Calculated properties

With r2SCAN+rVV10, we obtain for InSn4Te5 (R-3m, #166) a net moment of 0.0 μB per atom.
Calculations on Ca2NiPd2 (Immm, #71) with r2SCAN yield a net moment of 0.0 μB per atom.
With r2SCAN, we obtain for BiRe2O6 (C2/c, #15) a net moment of 0.0 μB per atom.
Calculations on NaErTi2O6 (Pmc21) with r2SCAN+rVV10 (remark: 4f moments left out) yield a net moment of 0.0 μB per atom.
With HSE06+D3, we obtain for CsNO3 (Pmmn) a net moment of 0.0 μB per atom.
Calculations on HfIn (P4/mmm, #123) with r2SCAN+rVV10 yield a net moment of 0.0 μB per atom.
With r2SCAN, we obtain for LiCa3In (Cmcm) a net moment of 0.0 μB per atom.
With r2SCAN, we obtain for Sc3SnN2 (P63/mmc) a net moment of 0.0 μB per atom.
Calculations on barium gallate (P6_3, #173) with r2SCAN yield a net moment of 0.0 μB per atom.
Calculations on SrSc2O2 (I4/mmm, #139) with PBEsol yield a net moment of 0.0 μB per atom.
Calculations on AuScS2 (R-3m, #166) with r2SCAN+rVV10 yield a net moment of 0.0 μB per atom.
With r2SCAN+rVV10, we obtain for hexagonal barium titanium sulfide (P6_3/mmc, #194) a net moment of 0.0 μB per atom.